Relaxed structures from a DFT study of Al(acac)Cl2 adsorbed on Al/Cu-terminated η2-CuAl(001) (axes b < c < a)

They can include metastable forms and reference structures, such as a clean host or a free molecule. Learned potentials proposed many of the starting structures, and made any amorphous part.

A slab (Al73C5Cl2Cu66H7O2), relaxed in rev-vdW-DF2 with the first 96 atoms held:
155
Lattice="12.7364 0 0 -3.9308 11.6078 0 0 0 30" pbc="T T F"
Al 2.988 1.012 6
Al 9.356 1.012 6
Cu 0.957 2.48 6.026
Cu 7.325 2.48 6.026
Al 1.677 4.881 6
Al 8.045 4.881 6
Cu -0.354 6.35 6.026
Cu 6.015 6.35 6.026
Al 0.367 8.75 6
Al 6.735 8.75 6
Cu -1.664 10.219 6.026
Cu 4.704 10.219 6.026
Al 0.236 0.08 6.053
Al 6.604 0.08 6.053
Al -1.074 3.949 6.053
Al 5.294 3.949 6.053
Al -2.385 7.819 6.053
Al 3.984 7.819 6.053
Cu 3.058 3.192 7.314
Cu 9.426 3.192 7.314
Cu 1.748 7.061 7.314
Cu 8.116 7.061 7.314
Cu 0.438 10.931 7.314
Cu 6.806 10.931 7.314
Cu 5.284 1.789 7.399
Cu 11.652 1.789 7.399
Cu 3.973 5.659 7.399
Cu 10.341 5.659 7.399
Cu 2.663 9.528 7.399
Cu 9.031 9.528 7.399
Al 0.909 2.464 8.638
Al 7.277 2.464 8.638
Al -0.401 6.334 8.638
Al 5.967 6.334 8.638
Al -1.711 10.203 8.638
Al 4.657 10.203 8.638
Al 3.487 1.181 8.86
Al 9.855 1.181 8.86
Al 2.177 5.05 8.86
Al 8.545 5.05 8.86
Al 0.866 8.919 8.86
Al 7.235 8.919 8.86
Al 4.754 3.767 9.083
Al 11.123 3.767 9.083
Al 3.444 7.636 9.083
Al 9.812 7.636 9.083
Al 2.134 11.505 9.083
Al 8.502 11.505 9.083
Cu 1.69 0.572 10.321
Cu 8.059 0.572 10.321
Cu 0.38 4.442 10.321
Cu 6.748 4.442 10.321
Cu -0.93 8.311 10.321
Cu 5.438 8.311 10.321
Cu 2.605 3.039 10.406
Cu 8.974 3.039 10.406
Cu 1.295 6.908 10.406
Cu 7.663 6.908 10.406
Cu -0.015 10.777 10.406
Cu 6.353 10.777 10.406
Al 3.986 1.35 11.72
Al 10.354 1.35 11.72
Al 0.37 2.282 11.668
Al 6.738 2.282 11.668
Cu 4.707 3.75 11.694
Cu 11.075 3.75 11.694
Al 2.676 5.219 11.72
Al 9.044 5.219 11.72
Al -0.941 6.151 11.668
Al 5.427 6.151 11.668
Cu 3.397 7.62 11.694
Cu 9.765 7.62 11.694
Al 1.366 9.088 11.72
Al 7.734 9.088 11.72
Al -2.251 10.02 11.668
Al 4.117 10.02 11.668
Cu 2.086 11.489 11.694
Cu 8.455 11.489 11.694
Cu 1.75 0.593 12.982
Cu 8.119 0.593 12.982
Cu 0.44 4.462 12.982
Cu 6.808 4.462 12.982
Cu -0.87 8.331 12.982
Cu 5.498 8.331 12.982
Cu 2.666 3.059 13.067
Cu 9.034 3.059 13.067
Cu 1.355 6.928 13.067
Cu 7.723 6.928 13.067
Cu 0.045 10.798 13.067
Cu 6.413 10.798 13.067
Al 4.659 3.734 14.305
Al 11.028 3.734 14.305
Al 3.349 7.604 14.305
Al 9.717 7.604 14.305
Al 2.039 11.473 14.305
Al 8.407 11.473 14.305
Al 7.217 2.444 14.542
Al -1.77 10.164 14.55
Al 4.591 10.179 14.543
Al 0.881 2.426 14.563
Al 5.91 6.319 14.55
Al -0.395 6.364 14.616
Al 2.164 5.037 14.704
Al 8.481 5.025 14.72
Al 7.179 8.902 14.743
Al 3.454 1.142 14.752
Al 9.796 1.156 14.829
Al 0.796 8.938 14.791
Cu -0.03 4.275 16.006
Cu 10.468 5.728 15.966
Cu 1.229 0.422 16.141
Cu 5.456 1.82 16.082
Cu 11.826 1.835 16.095
Cu 4.129 5.713 16.065
Cu 2.815 9.573 16.096
Cu 9.169 9.6 16.057
Cu 7.642 0.434 16.194
Cu 6.256 4.267 16.174
Cu -1.401 8.111 16.219
Cu 4.947 8.172 16.179
Al 3.942 3.477 17.12
Al 2.598 7.325 17.138
Al 9.053 7.394 17.126
Cu 2.002 4.969 17.182
Cu 8.349 5.045 17.196
Cu 7.075 8.867 17.233
Al 1.361 11.207 17.158
Cu 3.329 1.1 17.252
Al 7.787 2.644 17.294
Al 10.43 3.671 17.267
Al 6.356 6.488 17.317
Cu 0.667 8.778 17.32
Al -1.317 10.323 17.33
Al 5.189 10.425 17.28
Cu 9.822 1.233 17.442
Al 1.263 2.574 17.471
Al 7.89 11.251 17.462
Al -0.203 6.25 17.623
O 11.123 3.959 18.924
O 0.554 2.542 19.209
C -0.882 5.174 19.344
Al 11.46 2.158 19.385
Cl 8.464 11.344 19.635
H 10.011 6.27 19.672
C 1.019 3.614 20.017
C 0.362 4.79 20.051
H 3.018 2.852 20.201
C -1.817 5.988 20.229
H -1.322 6.912 20.567
H 0.784 5.558 20.706
C 2.201 3.233 20.838
H 10.607 5.407 21.113
Cl 10.746 2.097 21.398
H 2.57 4.088 21.419
H 1.931 2.418 21.531

A slab (Al73C5Cl2Cu66H7O2), relaxed in rev-vdW-DF2 with the first 96 atoms held:
155
Lattice="12.7364 0 0 -3.9308 11.6078 0 0 0 30" pbc="T T F"
Al 2.988 1.012 6
Al 9.356 1.012 6
Cu 0.957 2.48 6.026
Cu 7.325 2.48 6.026
Al 1.677 4.881 6
Al 8.045 4.881 6
Cu -0.354 6.35 6.026
Cu 6.015 6.35 6.026
Al 0.367 8.75 6
Al 6.735 8.75 6
Cu -1.664 10.219 6.026
Cu 4.704 10.219 6.026
Al 0.236 0.08 6.053
Al 6.604 0.08 6.053
Al -1.074 3.949 6.053
Al 5.294 3.949 6.053
Al -2.385 7.819 6.053
Al 3.984 7.819 6.053
Cu 3.058 3.192 7.314
Cu 9.426 3.192 7.314
Cu 1.748 7.061 7.314
Cu 8.116 7.061 7.314
Cu 0.438 10.931 7.314
Cu 6.806 10.931 7.314
Cu 5.284 1.789 7.399
Cu 11.652 1.789 7.399
Cu 3.973 5.659 7.399
Cu 10.341 5.659 7.399
Cu 2.663 9.528 7.399
Cu 9.031 9.528 7.399
Al 0.909 2.464 8.638
Al 7.277 2.464 8.638
Al -0.401 6.334 8.638
Al 5.967 6.334 8.638
Al -1.711 10.203 8.638
Al 4.657 10.203 8.638
Al 3.487 1.181 8.86
Al 9.855 1.181 8.86
Al 2.177 5.05 8.86
Al 8.545 5.05 8.86
Al 0.866 8.919 8.86
Al 7.235 8.919 8.86
Al 4.754 3.767 9.083
Al 11.123 3.767 9.083
Al 3.444 7.636 9.083
Al 9.812 7.636 9.083
Al 2.134 11.505 9.083
Al 8.502 11.505 9.083
Cu 1.69 0.572 10.321
Cu 8.059 0.572 10.321
Cu 0.38 4.442 10.321
Cu 6.748 4.442 10.321
Cu -0.93 8.311 10.321
Cu 5.438 8.311 10.321
Cu 2.605 3.039 10.406
Cu 8.974 3.039 10.406
Cu 1.295 6.908 10.406
Cu 7.663 6.908 10.406
Cu -0.015 10.777 10.406
Cu 6.353 10.777 10.406
Al 3.986 1.35 11.72
Al 10.354 1.35 11.72
Al 0.37 2.282 11.668
Al 6.738 2.282 11.668
Cu 4.707 3.75 11.694
Cu 11.075 3.75 11.694
Al 2.676 5.219 11.72
Al 9.044 5.219 11.72
Al -0.941 6.151 11.668
Al 5.427 6.151 11.668
Cu 3.397 7.62 11.694
Cu 9.765 7.62 11.694
Al 1.366 9.088 11.72
Al 7.734 9.088 11.72
Al -2.251 10.02 11.668
Al 4.117 10.02 11.668
Cu 2.086 11.489 11.694
Cu 8.455 11.489 11.694
Cu 1.75 0.593 12.982
Cu 8.119 0.593 12.982
Cu 0.44 4.462 12.982
Cu 6.808 4.462 12.982
Cu -0.87 8.331 12.982
Cu 5.498 8.331 12.982
Cu 2.666 3.059 13.067
Cu 9.034 3.059 13.067
Cu 1.355 6.928 13.067
Cu 7.723 6.928 13.067
Cu 0.045 10.798 13.067
Cu 6.413 10.798 13.067
Al 4.659 3.734 14.305
Al 11.028 3.734 14.305
Al 3.349 7.604 14.305
Al 9.717 7.604 14.305
Al 2.039 11.473 14.305
Al 8.407 11.473 14.305
Al 0.853 2.437 14.533
Al -0.46 6.314 14.542
Al 7.22 2.475 14.56
Al 5.899 6.31 14.561
Al -1.766 10.184 14.554
Al 4.654 10.186 14.606
Al 3.449 1.171 14.742
Al 9.839 1.183 14.703
Al 0.803 8.899 14.746
Al 2.122 5.033 14.769
Al 8.483 5.051 14.759
Al 7.179 8.865 14.786
Cu 7.635 0.461 16.038
Cu 2.789 9.597 16.02
Cu 5.462 1.817 16.1
Cu 11.831 1.838 16.066
Cu 4.141 5.665 16.103
Cu 10.493 5.727 16.07
Cu 9.164 9.585 16.079
Cu 1.233 0.389 16.163
Cu -0.078 4.276 16.163
Cu 6.284 4.253 16.206
Cu -1.407 8.152 16.173
Cu 4.934 8.174 16.202
Al 10.321 3.499 17.087
Al 2.686 7.368 17.119
Al 9.002 7.401 17.143
Al 7.67 11.233 17.138
Cu 3.385 1.056 17.224
Cu 9.701 1.126 17.174
Cu 0.727 8.858 17.247
Al 1.405 2.588 17.263
Al 4.084 3.472 17.341
Cu 2.044 4.965 17.283
Cu 8.38 5.017 17.259
Al 0.041 6.467 17.305
Al 6.361 6.481 17.333
Cu 6.979 8.914 17.315
Al -1.224 10.34 17.304
Al 1.573 11.257 17.423
Al 7.682 2.595 17.479
Al 4.781 10.369 17.566
O 2.373 11.49 19.114
O 7.503 2.257 19.38
C 3.723 10.833 19.373
H 2.789 8.919 19.736
Cl 4.523 2.987 19.799
C 8.627 1.545 19.918
C 8.606 0.193 19.959
H 9.92 3.26 19.965
Al 6.056 1.41 20.066
C 3.467 9.619 20.25
H 4.415 9.091 20.445
H 5.523 11.332 20.47
C 9.594 2.434 20.619
H 10.478 1.87 20.946
H 3.012 9.896 21.215
H 9.116 2.893 21.5
Cl 6.013 1.029 22.143

A slab (Al73C5Cl2Cu66H7O2), relaxed in rev-vdW-DF2 with the first 96 atoms held:
155
Lattice="12.7364 0 0 -3.9308 11.6078 0 0 0 30" pbc="T T F"
Al 2.988 1.012 6
Al 9.356 1.012 6
Cu 0.957 2.48 6.026
Cu 7.325 2.48 6.026
Al 1.677 4.881 6
Al 8.045 4.881 6
Cu -0.354 6.35 6.026
Cu 6.015 6.35 6.026
Al 0.367 8.75 6
Al 6.735 8.75 6
Cu -1.664 10.219 6.026
Cu 4.704 10.219 6.026
Al 0.236 0.08 6.053
Al 6.604 0.08 6.053
Al -1.074 3.949 6.053
Al 5.294 3.949 6.053
Al -2.385 7.819 6.053
Al 3.984 7.819 6.053
Cu 3.058 3.192 7.314
Cu 9.426 3.192 7.314
Cu 1.748 7.061 7.314
Cu 8.116 7.061 7.314
Cu 0.438 10.931 7.314
Cu 6.806 10.931 7.314
Cu 5.284 1.789 7.399
Cu 11.652 1.789 7.399
Cu 3.973 5.659 7.399
Cu 10.341 5.659 7.399
Cu 2.663 9.528 7.399
Cu 9.031 9.528 7.399
Al 0.909 2.464 8.638
Al 7.277 2.464 8.638
Al -0.401 6.334 8.638
Al 5.967 6.334 8.638
Al -1.711 10.203 8.638
Al 4.657 10.203 8.638
Al 3.487 1.181 8.86
Al 9.855 1.181 8.86
Al 2.177 5.05 8.86
Al 8.545 5.05 8.86
Al 0.866 8.919 8.86
Al 7.235 8.919 8.86
Al 4.754 3.767 9.083
Al 11.123 3.767 9.083
Al 3.444 7.636 9.083
Al 9.812 7.636 9.083
Al 2.134 11.505 9.083
Al 8.502 11.505 9.083
Cu 1.69 0.572 10.321
Cu 8.059 0.572 10.321
Cu 0.38 4.442 10.321
Cu 6.748 4.442 10.321
Cu -0.93 8.311 10.321
Cu 5.438 8.311 10.321
Cu 2.605 3.039 10.406
Cu 8.974 3.039 10.406
Cu 1.295 6.908 10.406
Cu 7.663 6.908 10.406
Cu -0.015 10.777 10.406
Cu 6.353 10.777 10.406
Al 3.986 1.35 11.72
Al 10.354 1.35 11.72
Al 0.37 2.282 11.668
Al 6.738 2.282 11.668
Cu 4.707 3.75 11.694
Cu 11.075 3.75 11.694
Al 2.676 5.219 11.72
Al 9.044 5.219 11.72
Al -0.941 6.151 11.668
Al 5.427 6.151 11.668
Cu 3.397 7.62 11.694
Cu 9.765 7.62 11.694
Al 1.366 9.088 11.72
Al 7.734 9.088 11.72
Al -2.251 10.02 11.668
Al 4.117 10.02 11.668
Cu 2.086 11.489 11.694
Cu 8.455 11.489 11.694
Cu 1.75 0.593 12.982
Cu 8.119 0.593 12.982
Cu 0.44 4.462 12.982
Cu 6.808 4.462 12.982
Cu -0.87 8.331 12.982
Cu 5.498 8.331 12.982
Cu 2.666 3.059 13.067
Cu 9.034 3.059 13.067
Cu 1.355 6.928 13.067
Cu 7.723 6.928 13.067
Cu 0.045 10.798 13.067
Cu 6.413 10.798 13.067
Al 4.659 3.734 14.305
Al 11.028 3.734 14.305
Al 3.349 7.604 14.305
Al 9.717 7.604 14.305
Al 2.039 11.473 14.305
Al 8.407 11.473 14.305
Al 0.865 2.444 14.544
Al 7.227 2.426 14.545
Al -0.461 6.315 14.545
Al 5.889 6.33 14.526
Al -1.773 10.182 14.539
Al 4.59 10.183 14.547
Al 3.453 1.162 14.736
Al 9.812 1.144 14.751
Al 2.128 5.036 14.756
Al 8.489 5.042 14.816
Al 0.807 8.902 14.773
Al 7.164 8.901 14.782
Cu 11.828 1.823 16.055
Cu 5.445 1.876 16.098
Cu 6.331 4.281 16.05
Cu 4.148 5.673 16.096
Cu 10.502 5.718 16.082
Cu 2.804 9.621 16.096
Cu 9.181 9.573 16.07
Cu 1.231 0.416 16.156
Cu 7.59 0.432 16.168
Cu -0.079 4.281 16.16
Cu -1.393 8.167 16.172
Cu 4.957 8.154 16.167
Al 10.355 3.483 17.085
Al 2.67 7.384 17.101
Al 9.028 7.364 17.142
Cu 9.719 1.118 17.245
Cu 3.339 1.176 17.216
Al 7.745 11.226 17.152
Al 1.392 2.635 17.291
Cu 2.035 5.001 17.255
Al 6.32 6.424 17.336
Al 0.029 6.485 17.313
Cu 7.059 8.829 17.305
Cu 0.716 8.898 17.29
Al -1.238 10.389 17.283
Al 5.074 10.354 17.322
Al 1.438 11.321 17.327
Al 7.709 2.59 17.409
Al 4.136 3.562 17.442
Cu 8.398 4.982 17.391
O 7.384 2.915 19.227
O 4.84 3.735 19.246
C 7.816 4.359 19.319
C 5.341 5.009 19.649
H 3.416 5.952 19.597
C 6.692 5.226 19.696
Cl 5.653 0.329 19.81
H 9.804 3.78 19.959
Al 5.887 2.489 20.098
H 6.992 6.18 20.144
C 4.304 5.891 20.25
C 8.975 4.419 20.301
H 9.351 5.449 20.38
H 4.695 6.903 20.422
H 3.972 5.466 21.213
H 8.671 4.074 21.305
Cl 5.814 2.837 22.179

A slab (Al73C5Cl2Cu66H7O2), relaxed in rev-vdW-DF2 with the first 96 atoms held:
155
Lattice="12.7364 0 0 -3.9308 11.6078 0 0 0 30" pbc="T T F"
Al 2.988 1.012 6
Al 9.356 1.012 6
Cu 0.957 2.48 6.026
Cu 7.325 2.48 6.026
Al 1.677 4.881 6
Al 8.045 4.881 6
Cu -0.354 6.35 6.026
Cu 6.015 6.35 6.026
Al 0.367 8.75 6
Al 6.735 8.75 6
Cu -1.664 10.219 6.026
Cu 4.704 10.219 6.026
Al 0.236 0.08 6.053
Al 6.604 0.08 6.053
Al -1.074 3.949 6.053
Al 5.294 3.949 6.053
Al -2.385 7.819 6.053
Al 3.984 7.819 6.053
Cu 3.058 3.192 7.314
Cu 9.426 3.192 7.314
Cu 1.748 7.061 7.314
Cu 8.116 7.061 7.314
Cu 0.438 10.931 7.314
Cu 6.806 10.931 7.314
Cu 5.284 1.789 7.399
Cu 11.652 1.789 7.399
Cu 3.973 5.659 7.399
Cu 10.341 5.659 7.399
Cu 2.663 9.528 7.399
Cu 9.031 9.528 7.399
Al 0.909 2.464 8.638
Al 7.277 2.464 8.638
Al -0.401 6.334 8.638
Al 5.967 6.334 8.638
Al -1.711 10.203 8.638
Al 4.657 10.203 8.638
Al 3.487 1.181 8.86
Al 9.855 1.181 8.86
Al 2.177 5.05 8.86
Al 8.545 5.05 8.86
Al 0.866 8.919 8.86
Al 7.235 8.919 8.86
Al 4.754 3.767 9.083
Al 11.123 3.767 9.083
Al 3.444 7.636 9.083
Al 9.812 7.636 9.083
Al 2.134 11.505 9.083
Al 8.502 11.505 9.083
Cu 1.69 0.572 10.321
Cu 8.059 0.572 10.321
Cu 0.38 4.442 10.321
Cu 6.748 4.442 10.321
Cu -0.93 8.311 10.321
Cu 5.438 8.311 10.321
Cu 2.605 3.039 10.406
Cu 8.974 3.039 10.406
Cu 1.295 6.908 10.406
Cu 7.663 6.908 10.406
Cu -0.015 10.777 10.406
Cu 6.353 10.777 10.406
Al 3.986 1.35 11.72
Al 10.354 1.35 11.72
Al 0.37 2.282 11.668
Al 6.738 2.282 11.668
Cu 4.707 3.75 11.694
Cu 11.075 3.75 11.694
Al 2.676 5.219 11.72
Al 9.044 5.219 11.72
Al -0.941 6.151 11.668
Al 5.427 6.151 11.668
Cu 3.397 7.62 11.694
Cu 9.765 7.62 11.694
Al 1.366 9.088 11.72
Al 7.734 9.088 11.72
Al -2.251 10.02 11.668
Al 4.117 10.02 11.668
Cu 2.086 11.489 11.694
Cu 8.455 11.489 11.694
Cu 1.75 0.593 12.982
Cu 8.119 0.593 12.982
Cu 0.44 4.462 12.982
Cu 6.808 4.462 12.982
Cu -0.87 8.331 12.982
Cu 5.498 8.331 12.982
Cu 2.666 3.059 13.067
Cu 9.034 3.059 13.067
Cu 1.355 6.928 13.067
Cu 7.723 6.928 13.067
Cu 0.045 10.798 13.067
Cu 6.413 10.798 13.067
Al 4.659 3.734 14.305
Al 11.028 3.734 14.305
Al 3.349 7.604 14.305
Al 9.717 7.604 14.305
Al 2.039 11.473 14.305
Al 8.407 11.473 14.305
Al 0.865 2.421 14.541
Al -0.482 6.33 14.516
Al 5.924 6.306 14.537
Al 4.59 10.188 14.531
Al 7.212 2.44 14.556
Al -1.746 10.206 14.582
Al 9.796 1.167 14.729
Al 2.156 5.07 14.708
Al 0.844 8.88 14.733
Al 7.189 8.909 14.75
Al 3.417 1.167 14.825
Al 8.499 5.028 14.797
Cu 11.796 1.818 15.98
Cu -0.027 4.325 16.001
Cu 5.409 1.848 16.102
Cu 4.167 5.715 16.065
Cu 10.54 5.652 16.12
Cu -1.378 8.171 16.114
Cu 5.003 8.155 16.142
Cu 2.824 9.608 16.072
Cu 9.19 9.608 16.07
Cu 1.233 0.416 16.159
Cu 7.573 0.424 16.192
Cu 6.319 4.265 16.2
Cu 9.752 1.124 17.209
Al 3.967 3.509 17.183
Cu 2.05 5.071 17.187
Al 2.726 7.416 17.15
Al 9.123 7.384 17.163
Cu 0.724 8.871 17.22
Al 5.174 10.37 17.237
Al 1.288 11.261 17.16
Al 7.849 2.633 17.279
Al 1.256 2.736 17.333
Cu 8.506 4.964 17.334
Al 0.029 6.485 17.261
Al 6.471 6.468 17.287
Cu 7.12 8.861 17.253
Cu 3.2 1.143 17.446
Al 7.877 11.291 17.417
Al -1.345 10.278 17.517
Al 10.751 3.49 17.586
O 0.485 2.517 18.958
O 12.36 0.06 19.182
C -0.856 3.03 19.343
Al 1.301 0.87 19.392
Cl -1.918 9.917 19.643
H -0.067 5.011 19.755
C 11.324 0.62 19.976
C 11.117 1.952 20.012
H 6.292 10.393 20.148
C -0.635 4.22 20.27
H 11.135 4.644 20.586
H 10.299 2.291 20.654
C 6.684 11.203 20.788
H -0.065 3.924 21.166
H 9.783 0.04 21.35
Cl 1.9 1.193 21.415
H 7.387 10.736 21.498
